intermetallic YCo<sub>2</sub>Ga<sub>2</sub> (100) surface in I4/mmm, 4.0 Å thick film | v2-sregTM | workfunction 4.05 eV
BaPdP (barium palladium phosphide) in I4<sub>1</sub>md, (100) surface plane, 6.6 Å thick film | MACE-MPA-0 (machine-learned potential) | E<sub>surf</sub> 0.82 J m⁻²
ordered In<sub>0.5</sub>Ga<sub>0.25</sub>Al<sub>0.25</sub>Te (100) surface in C2, 17.6 Å thick film | HISS | VBM depth below vacuum 5.39 eV
Pt<sub>4</sub>B (platinum boride) in R-3m, (0001) surface plane, 5.3 Å thick film | vdW-DF3-opt2 (remark: doubtful) | D(E) averaged from about 0.2 eV below to about 0.2 eV above E<sub>F</sub> 0.873 states/eV per atom
CaTaAs<sub>2</sub> (calcium tantalum arsenide) in R-3m, point defect La<sub>Ca</sub>, substituted fraction x = 1/7 | DFT-LDA | D(E) averaged from about 0.4 eV below to about 0.4 eV above E<sub>F</sub> 0.465 states/eV per atom
intermetallic Co<sub>2</sub>AgCu in I4/mmm | r2SCAN meta-GGA | D(E) averaged from about 0.4 eV below to about 0.4 eV above E<sub>F</sub> 0.564 states/eV per atom | near-E<sub>F</sub> spin polarization -52.35 % | largest local spin magnetic moment μ<sub>spin</sub> 2.026 μ_B
intermetallic LaZnGa<sub>3</sub> in P2<sub>1</sub>/m | DFT (PBEsol) (remark: without LO-TO splitting) | highest Γ-point phonon frequency 233 1/cm
intermetallic TaSn (001) surface in P2<sub>1</sub>3, 10.8 Å thick film | rMS-RPBEl (remark: doubtful: it includes the strain energy of another functional's geometry) | E<sub>surf</sub> 1.41 J m⁻²
intermetallic HfPdGa<sub>2</sub> (100) surface in Pnma, 6.5 Å thick film | PET-MAD-S 1.6 (machine-learned potential) | E<sub>surf</sub> 1.74 J m⁻²
S<sub>2</sub>SnTe<sub>2</sub>Ti in Imm2 | PET-MAD-S 1.6 (machine-learned potential) | atomic volume 26.7 Å3/atom
BiLa<sub>4</sub>NP<sub>2</sub> in Cmcm | r2SCAN meta-GGA | calculated band gap E<sub>g</sub> 0.00 eV
Ti2SiMoC4 in P3m1, Pb substituting for Si (site 1 of 2), 1 in 6 | DFT-LDA (remark: doubtful: it includes the strain energy of another functional's geometry) | ΔE<sub>sub</sub> 2.38 eV
SnZnO<sub>2</sub> (tin zinc oxide) in P-1, (001) surface plane, 22.2 Å thick film | DFT (PBEsol) | calculated band gap E<sub>g</sub> 1.58 eV
Zr<sub>5</sub>Pb<sub>3</sub>As (zirconium lead arsenide) in P6<sub>3</sub>/mcm, point defect Zn<sub>As</sub>, substituted fraction x = 1/4 | DFT (PBEsol) | ΔE<sub>sub</sub> 1.42 eV
TiTa4Nb5 in P4/mmm, (110) surface, 9.3 Å film | DFT (PBEsol) | E<sub>surf</sub> 2.34 J m⁻²
Ge<sub>2</sub>Sc<sub>2</sub>Te<sub>5</sub> in R3m, neutral point defect v<sub>Ge</sub> (site 2 of 2), vs. pure elements, 36 atoms/cell | r2SCAN+rVV10 | formation enthalpy 0.37 eV